Crystal  Symmetry  Theory  Correction by AFQMC to the cohesive energy [eV per atom]
PbFCl-type barium bromide fluoride  -  AFQMC on cohesion (against r2SCAN+rVV10)  -0.16
K₂SiN₂  #122  AFQMC on cohesion (against r2SCAN)  0.03
Ag₂MgSiTe₄  #121  AFQMC on cohesion (against r2SCAN+rVV10)  -0.13
BeCdGe₂P₄  #82  AFQMC on cohesion (against r2SCAN)  0.09
Ba₂NF  #166  AFQMC on cohesion (against r2SCAN+rVV10)  -0.29
Ca3Al2O6  I4/mmm  AFQMC on cohesion (against r2SCAN)  -0.13
ZnGa₂GeAs₄  #121  AFQMC on cohesion (against r2SCAN)  0.05
CaMg₃O₄  #65  AFQMC on cohesion (against r2SCAN)  -0.08
BaAl₂O(BO₃)₂  #155  AFQMC on cohesion (against r2SCAN)  -0.06
Al5As3S3  Pmm2  AFQMC on cohesion (against r2SCAN)  0.07
SnS₂ (stannic sulfide)  #166  AFQMC on cohesion (against r2SCAN+rVV10)  -0.07
ilmenite-type calcium metastannate  -  AFQMC on cohesion (against r2SCAN)  -0.05
Mg₃N₂ (trimagnesium dinitride)  #164  AFQMC on cohesion (against r2SCAN)  -0.06
vacancy-ordered double perovskite cesium hexachlorotellurate(IV)  -  AFQMC on cohesion (against r2SCAN+rVV10)  -0.09
SrCaAl₂Si₂N₆  #1  AFQMC on cohesion (against r2SCAN)  0.00
CaCl2-type platinic oxide  -  AFQMC on cohesion (against r2SCAN)  -0.02
MgCN₂ (magnesium carbodiimide)  #166  AFQMC on cohesion (against r2SCAN)  -0.08
Li2BaTe2  I4/mmm  AFQMC on cohesion (against r2SCAN)  0.05